Simulation summary

CoCp2 adsorbed on α-cristobalite SiO2(101) with 4.9 single silanols per nm², adsorbed as the whole molecule, 0.61 per square nanometre by r2SCAN+rVV10 -> E_def,surf 0.14 eV, molecular deformation energy on adsorption 0.03 eV, interaction energy of adsorbate and substrate frozen in their adsorbed geometries -0.89 eV, nonlocal dispersion contribution to the adsorption energy -0.40 eV
gaseous ZnMe(dmp), name: (3-dimethylaminopropyl)(methyl)zinc by binary-encounter-Bethe (BEB) theory on Hartree-Fock orbitals with an ωB97M-V threshold (remark: not checked against measurements) -> total ionization cross section at an incident electron energy of 10 eV 0.392 Å², total ionization cross section at an incident electron energy of 12 eV 1.05 Å², total ionization cross section at an incident electron energy of 15 eV 2.85 Å², total ionization cross section at an incident electron energy of 20 eV 7.15 Å², total ionization cross section at an incident electron energy of 30 eV 13.8 Å², total ionization cross section at an incident electron energy of 50 eV 19.6 Å²
the gas-phase reaction Hf(NCO)(OMe)3 → Hf(OMe)3 + NCO by a collision-limit estimate on ωB97M-V//PBE0-D3(BJ) (remark: not checked against measurements) -> log₁₀ of the upper-bound high-pressure-limit rate coefficient in s⁻¹ at 200 °C -37.5, log₁₀ of the upper-bound high-pressure-limit rate coefficient in s⁻¹ at 300 °C -27.3, log₁₀ of the upper-bound high-pressure-limit rate coefficient in s⁻¹ at 400 °C -20.2
amorphous InGaZnO4, O atom (bonded to 1 Ga and 2 Zn; 1.80 Å from the defect) at interstitial H (charge +1; as a hydroxyl; nearest metals Ga at 2.5 Å, Zn at 2.6 Å, Zn at 2.7 Å, In at 2.7 Å and Zn at 3.1 Å) by DFT (r2SCAN) (remark: not checked against measurements; a learned potential made the glass; without the cell's charged background, about 0.2 eV higher per unit of positive charge; with the core hole its sign may differ) -> initial-state chemical shift of the O 1s binding energy from its mean in the defect-free film -0.19 eV, initial-state O 1s core-level binding energy shift relative to the same atom in the defect-free structure 0.35 eV
Si at the Σ7 [0001] symmetric tilt grain boundary with (21-30) boundary plane in hcp Ru, substitutional (Ru replaced), solute loading 1.64 atoms per nm² by PBEsol + Landauer transport (remark: the same calculation in r2SCAN missed its lab check on pure metals' clean boundaries; the solute changed the boundary's structure; may not be converged) -> solute-induced increase in specific grain boundary resistance 0.109 fΩ m², specific resistance (resistance × area) 0.689 fΩ m², mean probability of electron backscattering at the interface 50.1 %, Landauer conductance per unit cross-sectional area 0.7278 ×10¹⁵ S/m²
a-In–Ga–Zn–O with cation ratio In:Ga:Zn = 1:2:1, O atom (bonded to 1 In, 1 Ga and 1 Zn; 3.70 Å from the defect) at interstitial H (charge -1; as a hydroxyl; nearest metals Ga at 2.5 Å, Ga at 2.6 Å, Ga at 2.6 Å, In at 2.7 Å and Ga at 3.4 Å) by DFT (r2SCAN) (remark: not checked against measurements; a learned potential made the glass; metals trap two of the electrons, and in HSE06 such forms are almost never as stable as charge +1; includes a lasting rearrangement of the glass; without the cell's charged background, about 0.2 eV higher per unit of positive charge; with the core hole its sign may differ) -> initial-state chemical shift of the O 1s binding energy from its mean in the defect-free film -0.52 eV, initial-state O 1s core-level binding energy shift relative to the same atom in the defect-free structure 0.12 eV
adsorbed SiFI3 on the Si-terminated (011) facet of PtSi (axes chosen so that b < a < c) by detailed balance with unit sticking on rev-vdW-DF2 (remark: this method missed its lab check on binding energies; a pose with a barely broken bond is lower; some starts fell apart, so it may be short-lived) -> lg(k_des/s⁻¹) at T = 200 °C 11.2, lg(k_des/s⁻¹) at T = 300 °C 12.2, lg(k_des/s⁻¹) at T = 400 °C 12.9
p(2×2) asymmetric-dimer reconstruction of clean Si(100), O atom (bonded to C, and to Si of the surface; O-C 1.31 Å, O-surface Si 1.83 Å) of intact adsorbed Mo(CO)6, 0.85 nm⁻² coverage by r2SCAN ΔSCF on r2SCAN+rVV10 geometries (remark: not checked against measurements; at best metastable, as a reacted form is lower; less sure, as electrons probably drifted into a level that the hole pulls down) -> core-level O 1s binding-energy shift (relative to O bonded to C in gaseous hexacarbonylmolybdenum) -2.51 eV, final-state (screening) part of the O 1s shift (relative to O bonded to C in gaseous hexacarbonylmolybdenum) -2.24 eV
CH3NCH adsorbed on the Al/Rh termination of RhAl(110) by rev-vdW-DF2 -> shortest C–Rh bond length between adsorbate and surface 2.03 Å, shortest N–Al bond length between adsorbate and surface 1.96 Å, shortest N–Rh bond length between adsorbate and surface 2.31 Å, d_C–H of the adsorbed species 1.10 Å, d_max(C-N) within the adsorbate 1.47 Å
intermediate minimum on the potential energy surface for the gas-phase ligand exchange Rh(CH2CHCH2)(CO)2 + AlH3 → RhH(CO)2 + AlH2(CH2CHCH2), singlet state, old and new bonds both present by PW6B95-D3(BJ)//ωB97X-D3(BJ) (remark: not checked against measurements) -> H_rel (298 K, separated reactants as zero) -74.5 kJ mol⁻¹
monoclinic HfO2 (#14), molybdenum interstitial defect, charge +1, spin 1/2, about C1 symmetry, nucleus: O with 3 Hf at 2.12 to 2.21 Å and 1 Mo at 2.15 Å, 2.15 Å from the atom with the most spin by PBEsol on HSE06 geometries -> isotropic part of the ¹⁷O hyperfine tensor -0.09 MHz, ¹⁷O anisotropic hfi parameter (A∥ − a)/2 -3.51 MHz, quadrupolar coupling constant χ of oxygen-17 -2.59 MHz, site spin magnetisation (Voronoi-cell integration) 0.028 electrons
h-BN, boron monovacancy, at the measured lattice, charge -1, spin 1, about D3h symmetry, nucleus: N with 2 B at 1.40 Å, with the most spin, mean of 3 alike by hybrid DFT (HSE06) -> principal component of A(¹⁴N) with the smallest absolute value 40.2 MHz, ¹⁴N principal hyperfine coupling constant (middle by magnitude) 41.8 MHz, ¹⁴N hyperfine A-tensor eigenvalue with the largest absolute value 84.9 MHz, part of the ¹⁴N hyperfine constant a_iso due to core-electron spin polarization -14.4 MHz
amorphous In-Ga-Zn oxide (In:Ga:Zn = 1:4:1), O atom (bonded to 3 Ga; 3.79 Å from the defect) (the highest in coupling of 3 such) at interstitial H (charge -1; as a hydroxyl; nearest metals Ga at 2.4 Å, In at 2.4 Å, Ga at 2.6 Å, Ga at 2.7 Å and Ga at 3.3 Å) by DFT (r2SCAN) (remark: such values missed their lab check; a learned potential made the glass; metals trap two of the electrons, and in HSE06 such forms are almost never as stable as charge +1; includes a lasting rearrangement of the glass) -> C_Q(¹⁷O) 5.36 MHz, quadrupolar asymmetry parameter η_Q 0.30
amorphous Si3N4, surface groups: 4.3 NH2/nm² + 4.3 NH/nm², tetrakis(dimethylamido)hafnium adsorbed on a full inhibitor layer of benzotriazole (bound by benzotriazole + NH2* → C6H4N3* + NH3; 3.4 per nm²), 1.16 nm² surface unit cell by r2SCAN+rVV10 (remark: not checked against measurements; one patch of a glass that a learned potential made; the slab has a lower form) -> energy change on adsorption of the intact molecule (negative if bound) -0.73 eV
dissociation of adsorbed SiICH3 into SiCH3* and I* on Si-terminated C54 TiSi2(111) by harmonic transition-state theory on r2SCAN+rVV10//rev-vdW-DF2 (remark: the same calculation in rev-vdW-DF2 missed its lab check on barriers) -> log10 of the forward rate constant in s⁻¹ at 200 °C 8.8, log10 of the forward rate constant in s⁻¹ at 300 °C 9.5, log10 of the forward rate constant in s⁻¹ at 400 °C 10.0, log10 k_b (s⁻¹ per site, unit coverages) at 300 °C 8.4
solid CCl3F3Si (SMILES FC(F)(F)[Si](Cl)(Cl)Cl), molecular crystal, space group C2/m, 2 formula units per primitive cell by r2SCAN-D4//rev-vdW-DF2 (remark: the same calculation in rev-vdW-DF2 missed its lab check on differences between like compounds; melting and decomposition are ignored) -> log₁₀(P_sat/Pa) at -125 °C -0.9, log₁₀(P_sat/Pa) at -75 °C 2.9, log₁₀(P_sat/Pa) at -25 °C 5.1, log₁₀(P_sat/Pa) at 25 °C 6.6, T_subl at p_sat = 1 Torr 186 K
Mg (#229), (111)-oriented single crystal, current direction [10-1], completely diffuse boundary scattering at the surfaces by r2SCAN + a Boltzmann size-effect model (remark: not checked against measurements; the phonons aren't converged; the lattice has imaginary phonons at 295 K in one or more functionals) -> 295 K resistivity of a square nanowire, 5 nm × 5 nm cross-section 23.1 uOhm cm, 295 K resistivity of a square nanowire, 10 nm × 10 nm cross-section 14.7 uOhm cm, 295 K resistivity of a square nanowire, 20 nm × 20 nm cross-section 10.4 uOhm cm
amorphous TiO2 with 4.1 OH per nm², reaction HfCl4 → HfCl4* (between the inhibitors) at a full inhibitor layer of trimethoxy(propyl)silane (bound by Si(nPr)(OMe)3 + H* → SiC5H13O2* + CH4O; 2.0 per nm²), 1.46 nm² cell by HSE06-D3(BJ)//r2SCAN+rVV10 (remark: not checked against measurements; one patch of a glass that a learned potential made; the top may be a constrained point on the way into the layer) -> TS energy relative to separated reactants -0.64 eV, activation barrier relative to the adsorbed state 0.84 eV
[Al(C2O4)(OH)(H2O)3](aq), octahedral, singlet, ligand bound by 2 carboxyl O; ligand, in any protonation state: oxalate by ωB97M-V/SMD//B3LYP-D4 with no outer waters -> lowest Al–O(carboxyl) Wiberg bond index 0.39, greatest Wiberg BO of any Al–O(carboxy) bond 0.40, WBI(Al–OH) 0.59, lowest Al–OH2 Wiberg bond index 0.32, largest Al–O(water) Wiberg bond index 0.33
F-covered TiN(100) at a coverage of 16.8 F atoms/nm², starting from the clean surface, surface unit cell of 0.71 nm² by rev-vdW-DF2//r2SCAN+rVV10 (remark: a rebuilt layer, which a real surface needn't reach; the slab may be too thin) -> vacuum level relative to the Fermi level 5.95 eV, shift in work function (ΔΦ) caused by the surface modification 2.76 eV
(010) surface of fluorinated β-Ga2O3, 11.6 F atoms/nm², reaction Ga* + F* + HBr(g) → GaBr* + HF(g) at a top Ga atom (originally bonded to 3 F and 2 O), surface unit cell of 1.37 nm² by RPBE//r2SCAN+rVV10 (remark: not checked against measurements; the surface is metastable, as it has a lower form) -> reaction energy of ligand uptake -0.39 eV
a-InGaO (In:Ga = 1:2), O atom (bonded to 2 In and 1 Ga; 3.40 Å from the defect) at an O vacancy (charge 0; the missing O was bonded to 4 In; nearest metals In at 1.9 Å, In at 2.1 Å, In at 2.2 Å, Ga at 3.3 Å and In at 3.6 Å) by HSE06 on r2SCAN geometries (remark: such values missed their lab check; a learned potential made the glass) -> C_Q(¹⁷O) 3.84 MHz
3R-MoS2, substitutional ruthenium on the molybdenum site by DD-RSH-CAM -> d_NN(Ru–S) at q = 0 2.30 Å, magnitude of the Ru displacement from its lattice site for defect charge 0 0.26 Å, d_NN(Ru–S) at q = -1 2.31 Å, magnitude of the Ru displacement from its lattice site for defect charge -1 0.27 Å
H impurity in a Σ7 [-111](321) symmetric tilt boundary of FCC Rh, 1.23 solute atoms/nm² by DFT (PBEsol) (remark: the same calculation in r2SCAN missed its lab check) -> lowest segregation energy E_seg,min with respect to the most stable solute site in bulk Rh (negative if bound) -0.26 eV